DFT results

According to hybrid DFT (HSE06), the (11-20) surface plane of FrZnAs [P-6m2, no. 187] (10.6 Å thick) has a γ$_{surf}$ of 0.3 J m⁻².

At the DFT (LDA) level, SrYLuF$_8$ [C2, no. 5] shows an electron effective mass of 0.60 mₑ.